PdY in Cmcm, +2.4% uniaxial deformation along [010] | vdW-DF (remark: without LO-TO splitting) | top optical phonon: 148 cm-1
Au<sub>2</sub>InSb in R-3m, +1.6% uniaxial deformation along [1-100] | r2SCAN+SOC | density of states within about 0.2 eV of the Fermi level: 0.433 states/eV per atom | mean Fermi velocity: 10.76 10⁵ m/s | energy relative to the unstrained cell: 0.401 meV/atom | uniaxial stress, positive in tension: 0.385 GPa
Au<sub>2</sub>In<sub>2</sub>La in I4/mmm | vdW-DF3-opt2 | computed band gap: 0.00 eV
HgPSeS2 in C2/m | r2SCAN+D3(BJ) (remark: without LO-TO splitting) | top optical phonon: 577 cm-1